Simulation summary

* In:CdSe in the wurtzite (P6₃mc) phase at [In] = 1.1×10²¹ cm⁻³ (6.25% of the Cd sites), periodic array of neutral dopants, at the undoped r2SCAN+rVV10 lattice, no spin-orbit coupling: r²SCAN (remark: not checked against measurements; the mass is rough, as the band is strongly mixed) ratio of doped to pristine band group velocity at the Fermi level, with supercell folding corrected for 0.93
* SiGe (F-43m) with O on 1.56% of the Si sites (3.7×10²⁰ cm⁻³), ordered alloy, periodic array of neutral dopants, at the undoped r2SCAN lattice, site symmetry 3m, no spin-orbit coupling: LAK on r2SCAN geometries (remark: not checked against measurements; another form is close in energy, and other methods may prefer it) CB velocity ratio (doped/undoped, corrected for zone folding, at the EF expected for 1 e⁻ per dopant) 0.92, Bloch character of the unfolded conduction band at the filling level for one electron per dopant atom 86 %, oxygen admixture in the conduction band at the level reached if each dopant gave one electron 1.0 %, conduction-band character from the original atom on the dopant site before substitution, at the one-electron-per-dopant Fermi level 0.7 %
* As-doped γ-InSe (space group R3m), 3.12% As on the Se sublattice, 5.3×10²⁰ cm⁻³, bulk layered crystal, periodic array of neutral dopants, site beside 3 In (in its layer's lower half, along z), at the undoped r2SCAN+rVV10 lattice, site symmetry 3m, no spin-orbit coupling: TASK on r2SCAN+rVV10 geometries (remark: not checked against measurements; another form is close in energy, and other methods may prefer it; the mass is rough, as the band is strongly mixed) ratio of doped to pristine band group velocity at the Fermi level, with supercell folding corrected for 0.98
* Al-doped α-Ga2O3 (R-3c) with 3.12% of the Ga sites substituted (1.3×10²¹ cm⁻³), periodic array of neutral dopants, at the undoped r2SCAN lattice, no spin-orbit coupling: TASK on r2SCAN geometries (remark: not checked against measurements) CB velocity ratio (doped/undoped, corrected for zone folding, at the EF expected for 1 e⁻ per dopant) 0.99, Bloch character of the unfolded conduction band at the filling level for one electron per dopant atom 99 %, aluminum admixture in the conduction band at the level reached if each dopant gave one electron 0.3 %, conduction-band character from the original atom on the dopant site before substitution, at the one-electron-per-dopant Fermi level 1.7 %
* ZnO (P63mc) with Mo on 6.25% of the Zn sites (2.6×10²¹ cm⁻³), periodic array of neutral dopants, at the undoped r2SCAN lattice, site symmetry m, no spin-orbit coupling: LAK on r2SCAN geometries (remark: not checked against measurements; another form is close in energy, and other methods may prefer it) ratio of doped to pristine band group velocity at the Fermi level, with supercell folding corrected for 0.84, unfolded spectral weight at the Fermi level 80 %, Mo character of the band at the Fermi surface 13 %, host band weight on the substitution site before doping (at the Fermi surface) 2.7 %
* rutile-phase GeO2 (space group P42/mnm) with 4.17% of the Ge atoms replaced by Sn (1.5×10²¹ cm⁻³), periodic array of neutral dopants, at the undoped r2SCAN lattice, no spin-orbit coupling: TASK on r2SCAN geometries (remark: not checked against measurements) CB velocity ratio (doped/undoped, corrected for zone folding, at the EF expected for 1 e⁻ per dopant) 0.99, Bloch character of the unfolded conduction band at the filling level for one electron per dopant atom 99 %, tin admixture in the conduction band at the level reached if each dopant gave one electron 1.4 %, conduction-band character from the original atom on the dopant site before substitution, at the one-electron-per-dopant Fermi level 2.4 %
* GaAs (F-43m) with Tl on 1.56% of the Ga sites (3.4×10²⁰ cm⁻³), periodic array of neutral dopants, at the undoped r2SCAN lattice, no spin-orbit coupling: LAK on r2SCAN geometries (remark: not checked against measurements) CB velocity ratio (doped/undoped, corrected for zone folding, at the EF expected for 1 e⁻ per dopant) 0.99, Bloch character of the unfolded conduction band at the filling level for one electron per dopant atom 99 %, thallium admixture in the conduction band at the level reached if each dopant gave one electron 2.2 %, conduction-band character from the original atom on the dopant site before substitution, at the one-electron-per-dopant Fermi level 0.9 %
* BP:Si (F-43m, [Si] = 2.7×10²¹ cm⁻³, 6.25% of the B sublattice), periodic array of neutral dopants, at the undoped r2SCAN lattice, no spin-orbit coupling: r²SCAN (remark: not checked against measurements) ratio of doped to pristine band group velocity at the Fermi level, with supercell folding corrected for 0.99, unfolded spectral weight at the Fermi level 97 %, Si character of the band at the Fermi surface 5.6 %, host band weight on the substitution site before doping (at the Fermi surface) 2.4 %